Calculated properties

Within GGA-PBEsol, ordered Mg0.5Zn0.5 (space group Fd-3m) is found to have a volume of 17.1 Å³/atom.